Calculated properties

monoclinic Pb4S3Se (P21/m, #11), (010) facet, slab thickness = 4.2 Å; r2SCAN; γ_surf: 0.22 J m⁻²
tetragonal ZrTaSi (P4/nmm, #129), (100) facet, slab thickness = 7.6 Å; r2SCAN+SOC (remark: doubtful: it includes the strain energy of another functional's geometry); γ_surf: 2.57 J m⁻²
rhombohedral Al4HfZr2C6 (R-3m, #166), (10-11) facet, slab thickness = 8.6 Å; PET-OMAD-S (machine-learned potential); γ_surf: 2.69 J m⁻²
rhombohedral GST124 (R-3m, #166), (10-11) facet, slab thickness = 7.3 Å; r2SCAN (remark: doubtful: it includes the strain energy of another functional's geometry); γ_surf: 0.23 J m⁻²
Hf4TiN5 (I4/m), (100) surface, 10.6 Å film; PBEsol; γ_surf: 2.17 J m⁻²
β-diniobium carbide (P-31m, #162), (10-10) facet, slab thickness = 20.2 Å; HSE06 (remark: doubtful: it includes the strain energy of another functional's geometry); γ_surf: 3.19 J m⁻²
Z-phase NbCrN, (101) facet, slab thickness = 8.3 Å; PBEsol; γ_surf: 3.67 J m⁻²
tetragonal MgTl2SiTe4 (I-42m, #121), (100) facet, slab thickness = 16.7 Å; r2SCAN+SOC (remark: doubtful: it includes the strain energy of another functional's geometry); γ_surf: 0.17 J m⁻²